Simulation summary

pristine (100) surface of TiN, reaction Hf(NMe2)4 → C8H23HfN4* + H* (by C-H scission, on the surface's metal atoms; Hf(NMe2)4 = tetrakis(dimethylamido)hafnium) at a full inhibitor layer of butanal (bound by butanal → C4H7O* + ½ H2; 5.6 per nm²), less one molecule per cell,, 1.78 nm² cell, gas at 10 Pa / transition-state theory on rev-vdW-DF2//r2SCAN+rVV10 (remark: not checked against measurements; a higher saddle may lie on the way; an unconfirmed saddle; assumes that the H is carried off; with estimated vibrations) / log10 of the net rate per site in s⁻¹, ignoring competing reactions (150 °C) -30.6 / log10 of the net rate per site in s⁻¹, ignoring competing reactions (250 °C) -26.3 / log10 of the net rate per site in s⁻¹, ignoring competing reactions (350 °C) -23.3
wurtzite ZnO [P63mc], B on Zn's site, charge +1, no free-carrier scattering, 1e20 defects/cm³, averaged over directions / HSE06 (partly with r2SCAN force constants) + T-matrix and Boltzmann transport (remark: the same calculation in r2SCAN missed its lab check on dopants that give free carriers; the defect's scattering is probably a little low) / lattice thermal conductivity at 300 K (free paths limited by boundaries to 20 nm) 9.04 W/(m K) / lattice thermal conductivity at 300 K (free paths limited by boundaries to 100 nm) 16.9 W/(m K) / lattice thermal conductivity at 300 K (free paths limited by boundaries to 1000 nm) 28.4 W/(m K)
Si [Fd-3m, No. 227], As_Si at the ISF on the (111) plane, charge 0, with its carrier, as in a heavily doped crystal, relative to its site in the bulk / PBEsol on rescaled r2SCAN geometries (VASP) (remark: not checked against measurements; may be wrong, to judge by measurements) / site energy (0.4 Å from the fault's middle, in hexagonal stacking) -0.039 eV / site energy (2.8 Å from the fault's middle, in hexagonal stacking) 0.003 eV
the reaction MoCl4(g) + 2 CH3CH(CH3)OH(g) → Mo(s) + 2 CH3C(CH3)O(g) + 4 HCl(g) / r2SCAN+rVV10//rev-vdW-DF2 (remark: this method missed its lab check, putting depositions too far uphill) / electronic reaction energy 2.55 eV / reaction free energy with each gas at 1 bar (200 °C) 0.09 eV / reaction free energy with each gas at 1 bar (300 °C) -0.32 eV / reaction free energy with each gas at 1 bar (400 °C) -0.74 eV
gaseous GeBr2, name: dibromogermylene / ωB97X-D3(BJ) / harmonic wavenumber (mode 1 of 3 in ascending order) 108 cm-1 / harmonic wavenumber (mode 2 of 3 in ascending order) 298 cm-1 / harmonic wavenumber (mode 3 of 3 in ascending order) 309 cm-1
transition state for the insertion reaction BCl3 + SiF2 → BCl2SiClF2 in the gas phase, singlet path / ωB97X-D3(BJ) / magnitude of the imaginary frequency 210 cm-1 / total Hirshfeld charge on the first reactant's atoms -0.04 e
a-In–Ga–Zn–O with cation ratio In:Ga:Zn = 10:1:1, O atom (bonded to 4 In at 2.15 to 2.20 Å), defect-free, quenched sample 4 / HSE06 on r2SCAN geometries (remark: such values missed their lab check; a learned potential made the glass) / quadrupole coupling C_Q of ¹⁷O 1.58 MHz
reactant complex of the gas-phase reaction Mo(cyclo[CH2CHCHCHCHCHCH])(CO)2 + Si(OH)(NH2)3 → MoH(cyclo[CH2CHCHCHCHCHCH])(OSi(NH2)3)(CO)2, singlet; second reactant: a molecular model of a silanol on nitride; surface modeled: silicon nitride / ωB97X-D3(BJ) / H-O distance (bond that the reaction breaks) 0.97 Å / H-O Mayer bond order (bond that the reaction breaks) 0.89 / Mo-H distance (bond that the reaction forms) 2.76 Å / Mo-H Mayer bond order (bond that the reaction forms) 0.03 / Mo-O distance (bond that the reaction forms) 3.47 Å / Mo-O Mayer bond order (bond that the reaction forms) 0.00
non-crystalline In2O3, nearest metal to an H on metal at interstitial H (charge -1) / HSE06 ΔSCF on r2SCAN geometries (remark: not checked against measurements; a learned potential made the glass; without the cell's charged background, about 0.2 eV higher per unit of positive charge; some sites include a lasting rearrangement of the glass; most sites probably have a lower form) / core-level In 3d binding-energy shift (relative to its element's mean in the defect-free film, mean over 16 sites where that is In) -0.20 eV / core-level In 3d binding-energy shift (relative to its element's mean in the defect-free film, lowest of 16 sites where that is In) -0.54 eV / core-level In 3d binding-energy shift (relative to its element's mean in the defect-free film, highest of 16 sites where that is In) 0.22 eV / core-level In 3d binding-energy shift (relative to its element's mean in the defect-free film, mean over the 4 sites where it's bonded to 4 O and 1 H) -0.01 eV / core-level In 3d binding-energy shift (relative to its element's mean in the defect-free film, mean over the 11 sites where it's bonded to 5 O and 1 H) -0.29 eV
(2×2) N-adatom reconstruction of AlN(0001) (otherwise H-covered), reaction C2H5* → C2H5(g) (desorption of a radical) at a surface N adatom, a neighbouring Al bears H, 1.00 nm² cell / HSE06-D3(BJ)//r2SCAN+rVV10 (remark: not checked against measurements) / desorption energy 4.20 eV
ZnGaInO4 [P2/m, No. 10], Hg-for-Ga substitution (Hg_Ga), with its cations ordered, net spin 1 μB at charge 0 and 0 μB at charge -1 / HSE (remark: such values missed their lab check) / relaxation energy (charge 0, from the geometry of charge -1) 0.77 eV / Huang Rhys factor (charge 0, from the geometry of charge -1) 20 / effective phonon energy (charge 0, along the 0/-1 configuration coordinate) 32 meV / relaxation energy (charge -1, from the geometry of charge 0) 0.84 eV / Huang Rhys factor (charge -1, from the geometry of charge 0) 23 / effective phonon energy (charge -1, along the 0/-1 configuration coordinate) 30 meV
amorphous indium gallium oxide with an atomic In:Ga ratio of 3:1, In atom (bonded to 6 O; 3.95 Å from the defect) at an O vacancy (charge +2; the missing O was bonded to 3 In; nearest metals In at 2.3 Å, In at 2.4 Å, In at 2.5 Å, In at 2.8 Å and Ga at 3.7 Å) / HSE06 on r2SCAN geometries (remark: such values missed their lab check, which had only other elements; a learned potential made the glass; the sign means little, as η is near 1) / quadrupole coupling C_Q of ¹¹⁵In -109 MHz
beta-Si3N4, pair made of H at an interstitial site and a B-for-Si substitution (H_i–B_Si), net spin 0 μB at charge 0 and 1 μB at charge -1, in a metastable form at charge 0 / r²SCAN (remark: a lower electronic state was found; one charge is never the lowest (negative U); one vibration describes it poorly; such values missed their lab check) / Huang Rhys factor (charge 0, from the geometry of charge -1) 15 / effective phonon energy (charge 0, along the 0/-1 configuration coordinate) 305 meV / effective phonon energy (charge -1, along the 0/-1 configuration coordinate) 62 meV
F⁺ fragment ion production via e⁻ + HfF2(NH3) → HfF(NH3) + F⁺ + 2e⁻ in the gas phase / PBE0-D3(BJ)//ωB97X-D3(BJ) (remark: not checked against measurements; the spin-orbit correction may lower a closed shell slightly too much) / thermochemical threshold energy at 0 K 24.00 eV
non-crystalline TiO2 with 4.1 surface OH groups per square nanometer, reaction MoCl5 → MoCl4* + Cl* at a full inhibitor layer of 3-hexyne (bound by hexyne + H* → C6H11*; 2.7 per nm²), less one molecule per cell,, 1.46 nm² cell, gas at 10 Pa / transition-state theory on optB88-vdW//r2SCAN+rVV10 (remark: not checked against measurements; an unconfirmed saddle; one patch of a glass that a learned potential made; the product can fall back, so it assumes a further step that takes 1 s; with estimated vibrations) / log10 of the net rate per site in s⁻¹, ignoring competing reactions (250 °C) -1.2 / log10 of the net rate per site in s⁻¹, ignoring competing reactions (400 °C) -3.8 / log10 of the net rate per site in s⁻¹, ignoring competing reactions (550 °C) -5.6
reaction Ge(SiH3)F2-H + F⁻ (Ge-H cleavage, aqueous, SiGe cluster model), 3 further explicit waters, etchant at 1 mol/L, associative path / ωB97M-V/C-PCM//B3LYP-D4 (remark: this method missed its lab check; ωB97M-V's barriers for Ge and SiGe are far above those from measured etch rates) / Gibbs energy barrier at 25 °C (largest rise from the reactants or any minimum reached first) 135.1 kJ/mol / log10 of the Eyring rate per bond in s⁻¹ (25 °C, 1 mol/L of etchant) -10.9